PBE run on zinc-blende cadmium telluride, (110) slab, 6.9 Å slab (remark: doubtful: it includes the strain energy of another functional's geometry) finished: surface energy γ = 0.21 J m-2
PBE run on cobalt (space group Fm-3m), (111) slab, 8.1 Å slab finished: surface energy γ = 2.05 J m-2; vs observed: Co (Fm-3m): mean surface energy 1.95 J/m² (solid at melting point)
PBEsol run on Sc3Al2N5 (space group C2/m), neutral Al-on-Sc antisite (site 1 of 2), 30-atom cell finished: average outward displacement of the defect's nearest neighbors = -0.071 Å, maximum displacement of a host atom from its unrelaxed position = 0.088 Å
optB86b-vdW run on GeSi2 (space group C2/m) finished: theoretical band-gap energy = 0.56 eV
PBEsol run on In2PSb (space group P3m1), (11-20) slab, 6.6 Å slab finished: theoretical minimum direct energy gap = 1.035 eV
PBE run on ZrTi2N3 (space group P-3m1), (10-10) surface, 8.0 Å film finished: work function = 4.01 eV
r²SCAN+D3(BJ)-ATM run on GeSiO4 (space group C2221) (remark: doubtful: it includes the strain energy of another functional's geometry) finished: formation energy from the elements = -2.38 eV per atom
PBE run on TiMo2 (space group P21/m), (010) slab, 11.0 Å slab (remark: doubtful: it includes the strain energy of another functional's geometry) finished: surface energy γ = 2.55 J m-2